Calculated properties

Ta2N (P-31m), interstitial O, under 1 bar each of H2O and H2, if no compound forms | PBEsol on rescaled r2SCAN geometries (remark: not checked against measurements) | common logarithm of the equilibrium O-to-host atom ratio in solid solution at 100 °C -11.5 | common logarithm of the equilibrium O-to-host atom ratio in solid solution at 400 °C -7.6 | common logarithm of the equilibrium O-to-host atom ratio in solid solution at 800 °C -5.6
V (Im-3m, No. 229), bound vacancy–oxygen pair, vacancies in equilibrium, under 1 bar of O2, if no compound forms | PBEsol on rescaled r2SCAN geometries (remark: not checked against measurements; run without spin, though r2SCAN would give the crystal moments; beyond the dilute limit, so only a formal value) | common logarithm of the equilibrium O-to-host atom ratio in solid solution at 100 °C 29.0 | common logarithm of the equilibrium O-to-host atom ratio in solid solution at 400 °C 14.3 | common logarithm of the equilibrium O-to-host atom ratio in solid solution at 800 °C 7.5
titanium boride TiB2 (P6/mmm, No. 191), interstitial oxygen (O_i), under 1 bar each of H2O and H2, if no compound forms | PBEsol on rescaled r2SCAN geometries (remark: not checked against measurements) | common logarithm of the equilibrium O-to-host atom ratio in solid solution at 100 °C -67.9 | common logarithm of the equilibrium O-to-host atom ratio in solid solution at 400 °C -38.7 | common logarithm of the equilibrium O-to-host atom ratio in solid solution at 800 °C -25.1
tungsten carbide WC (P-6m2, No. 187), interstitial oxygen (O_i), under 1 bar of O2, if no compound forms | r2SCAN meta-GGA (remark: not checked against measurements) | common logarithm of the equilibrium O-to-host atom ratio in solid solution at 100 °C -33.5 | common logarithm of the equilibrium O-to-host atom ratio in solid solution at 400 °C -21.0 | common logarithm of the equilibrium O-to-host atom ratio in solid solution at 800 °C -15.2
Ag (Fm-3m), O trapped at a vacancy, vacancies in equilibrium, under 1 bar each of H2O and H2, if no compound forms | r2SCAN meta-GGA (remark: not checked against measurements) | common logarithm of the equilibrium O-to-host atom ratio in solid solution at 100 °C -37.7 | common logarithm of the equilibrium O-to-host atom ratio in solid solution at 400 °C -21.1 | common logarithm of the equilibrium O-to-host atom ratio in solid solution at 800 °C -13.2
W (Im-3m, No. 229), bound vacancy–oxygen pair, vacancies in equilibrium, under 1 bar each of H2O and H2, if no compound forms | PBEsol on rescaled r2SCAN geometries (remark: not checked against measurements) | common logarithm of the equilibrium O-to-host atom ratio in solid solution at 100 °C -46.5 | common logarithm of the equilibrium O-to-host atom ratio in solid solution at 400 °C -26.3 | common logarithm of the equilibrium O-to-host atom ratio in solid solution at 800 °C -16.8
ruthenium silicide RuSi (Pm-3m, No. 221), interstitial oxygen (O_i), under 1 bar each of H2O and H2, if no compound forms | RPBE on rescaled r2SCAN geometries (remark: not checked against measurements) | common logarithm of the equilibrium O-to-host atom ratio in solid solution at 100 °C -57.9 | common logarithm of the equilibrium O-to-host atom ratio in solid solution at 400 °C -32.7 | common logarithm of the equilibrium O-to-host atom ratio in solid solution at 800 °C -20.8
PtAl2 intermetallic (Fm-3m, No. 225), interstitial oxygen (O_i), under 1 bar of O2, if no compound forms | r2SCAN+rVV10 on rescaled r2SCAN geometries (remark: not checked against measurements; a lower, broken-up form of the interstitial isn't counted; beyond the dilute limit, so only a formal value) | common logarithm of the equilibrium O-to-host atom ratio in solid solution at 100 °C 19.9 | common logarithm of the equilibrium O-to-host atom ratio in solid solution at 400 °C 9.4 | common logarithm of the equilibrium O-to-host atom ratio in solid solution at 800 °C 4.6
Au (Fm-3m, No. 225), bound vacancy–oxygen pair, vacancies in equilibrium, under 1 bar each of H2O and H2, if no compound forms | r2SCAN+rVV10 on rescaled r2SCAN geometries (remark: not checked against measurements) | common logarithm of the equilibrium O-to-host atom ratio in solid solution at 100 °C -48.7 | common logarithm of the equilibrium O-to-host atom ratio in solid solution at 400 °C -27.3 | common logarithm of the equilibrium O-to-host atom ratio in solid solution at 800 °C -17.2
TaN (P-6m2), interstitial O, under 1 bar each of H2O and H2, if no compound forms | PBEsol on rescaled r2SCAN geometries (remark: not checked against measurements) | common logarithm of the equilibrium O-to-host atom ratio in solid solution at 100 °C -40.9 | common logarithm of the equilibrium O-to-host atom ratio in solid solution at 400 °C -23.9 | common logarithm of the equilibrium O-to-host atom ratio in solid solution at 800 °C -16.0
Ni2Si (Pnma), interstitial O, under 1 bar each of H2O and H2, if no compound forms | r2SCAN meta-GGA (remark: not checked against measurements) | common logarithm of the equilibrium O-to-host atom ratio in solid solution at 100 °C -34.3 | common logarithm of the equilibrium O-to-host atom ratio in solid solution at 400 °C -20.0 | common logarithm of the equilibrium O-to-host atom ratio in solid solution at 800 °C -13.2
AuAl2 intermetallic (Fm-3m, No. 225), interstitial oxygen (O_i), under 1 bar of O2, if no compound forms | r2SCAN meta-GGA (remark: not checked against measurements; beyond the dilute limit, so only a formal value) | common logarithm of the equilibrium O-to-host atom ratio in solid solution at 100 °C 21.2 | common logarithm of the equilibrium O-to-host atom ratio in solid solution at 400 °C 10.2 | common logarithm of the equilibrium O-to-host atom ratio in solid solution at 800 °C 5.1
titanium nitride TiN (Fm-3m, No. 225), interstitial oxygen (O_i), under 1 bar each of H2O and H2, if no compound forms | r2SCAN+rVV10 on rescaled r2SCAN geometries (remark: not checked against measurements) | common logarithm of the equilibrium O-to-host atom ratio in solid solution at 100 °C -60.1 | common logarithm of the equilibrium O-to-host atom ratio in solid solution at 400 °C -34.5 | common logarithm of the equilibrium O-to-host atom ratio in solid solution at 800 °C -22.4
Co (P6_3/mmc, No. 194), interstitial oxygen (O_i), ferromagnetic, under 1 bar each of H2O and H2, if no compound forms | RPBE (remark: this method missed its lab check on heats of solution) | common logarithm of the equilibrium O-to-host atom ratio in solid solution at 100 °C -35.4 | common logarithm of the equilibrium O-to-host atom ratio in solid solution at 400 °C -20.5 | common logarithm of the equilibrium O-to-host atom ratio in solid solution at 800 °C -13.5
Ta (Im-3m), O trapped at a vacancy, vacancies in equilibrium, under 1 bar of O2, if no compound forms | r2SCAN meta-GGA (remark: not checked against measurements; beyond the dilute limit, so only a formal value) | common logarithm of the equilibrium O-to-host atom ratio in solid solution at 100 °C 22.5 | common logarithm of the equilibrium O-to-host atom ratio in solid solution at 400 °C 10.7 | common logarithm of the equilibrium O-to-host atom ratio in solid solution at 800 °C 5.4
titanium aluminum nitride TiAlN2 (I4_1/amd, No. 141), interstitial oxygen (O_i), O takes a site of N and pushes that atom out, under 1 bar of O2, if no compound forms | r2SCAN meta-GGA (remark: not checked against measurements) | common logarithm of the equilibrium O-to-host atom ratio in solid solution at 100 °C -12.2 | common logarithm of the equilibrium O-to-host atom ratio in solid solution at 400 °C -8.9 | common logarithm of the equilibrium O-to-host atom ratio in solid solution at 800 °C -7.3
Pt (Fm-3m, No. 225), interstitial oxygen (O_i), under 1 bar each of H2O and H2, if no compound forms | r2SCAN+rVV10 on rescaled r2SCAN geometries (remark: the same calculation in r2SCAN missed its lab check on heats of solution; run without spin, though r2SCAN would give the crystal moments) | common logarithm of the equilibrium O-to-host atom ratio in solid solution at 100 °C -52.6 | common logarithm of the equilibrium O-to-host atom ratio in solid solution at 400 °C -30.0 | common logarithm of the equilibrium O-to-host atom ratio in solid solution at 800 °C -19.4
NbAl3 intermetallic (I4/mmm, No. 139), interstitial oxygen (O_i), under 1 bar of O2, if no compound forms | PBEsol on rescaled r2SCAN geometries (remark: not checked against measurements; beyond the dilute limit, so only a formal value) | common logarithm of the equilibrium O-to-host atom ratio in solid solution at 100 °C 17.5 | common logarithm of the equilibrium O-to-host atom ratio in solid solution at 400 °C 7.6 | common logarithm of the equilibrium O-to-host atom ratio in solid solution at 800 °C 3.2
Ru2Al3 intermetallic (I4/mmm, No. 139), interstitial oxygen (O_i), under 1 bar of O2, if no compound forms | r2SCAN+rVV10 on rescaled r2SCAN geometries (remark: not checked against measurements; beyond the dilute limit, so only a formal value) | common logarithm of the equilibrium O-to-host atom ratio in solid solution at 100 °C 12.2 | common logarithm of the equilibrium O-to-host atom ratio in solid solution at 400 °C 4.7 | common logarithm of the equilibrium O-to-host atom ratio in solid solution at 800 °C 1.4
titanium silicide Ti5Si3 (P6_3/mcm, No. 193), interstitial oxygen (O_i), under 1 bar each of H2O and H2, if no compound forms | RPBE on rescaled r2SCAN geometries (remark: not checked against measurements; beyond the dilute limit, so only a formal value) | common logarithm of the equilibrium O-to-host atom ratio in solid solution at 100 °C 33.0 | common logarithm of the equilibrium O-to-host atom ratio in solid solution at 400 °C 17.1 | common logarithm of the equilibrium O-to-host atom ratio in solid solution at 800 °C 9.8
Ni (Fm-3m, No. 225), bound vacancy–oxygen pair, ferromagnetic, vacancies in equilibrium, under 1 bar each of H2O and H2, if no compound forms | RPBE (remark: not checked against measurements) | common logarithm of the equilibrium O-to-host atom ratio in solid solution at 100 °C -44.0 | common logarithm of the equilibrium O-to-host atom ratio in solid solution at 400 °C -24.8 | common logarithm of the equilibrium O-to-host atom ratio in solid solution at 800 °C -15.7
rhodium silicide RhSi (Pnma, No. 62), interstitial oxygen (O_i), under 1 bar of O2, if no compound forms | RPBE on rescaled r2SCAN geometries (remark: not checked against measurements) | common logarithm of the equilibrium O-to-host atom ratio in solid solution at 100 °C -14.0 | common logarithm of the equilibrium O-to-host atom ratio in solid solution at 400 °C -10.0 | common logarithm of the equilibrium O-to-host atom ratio in solid solution at 800 °C -8.0
Ti (P6_3/mmc, No. 194), interstitial oxygen (O_i), under 1 bar each of H2O and H2, if no compound forms | PBEsol on rescaled r2SCAN geometries (remark: the same calculation in r2SCAN missed its lab check on heats of solution; beyond the dilute limit, so only a formal value) | common logarithm of the equilibrium O-to-host atom ratio in solid solution at 100 °C 43.5 | common logarithm of the equilibrium O-to-host atom ratio in solid solution at 400 °C 23.1 | common logarithm of the equilibrium O-to-host atom ratio in solid solution at 800 °C 13.9
Al (Fm-3m, No. 225), interstitial oxygen (O_i), under 1 bar each of H2O and H2, if no compound forms | r2SCAN+rVV10 on rescaled r2SCAN geometries (remark: the same calculation in r2SCAN missed its lab check on heats of solution; beyond the dilute limit, so only a formal value) | common logarithm of the equilibrium O-to-host atom ratio in solid solution at 100 °C 16.2 | common logarithm of the equilibrium O-to-host atom ratio in solid solution at 400 °C 8.2 | common logarithm of the equilibrium O-to-host atom ratio in solid solution at 800 °C 4.6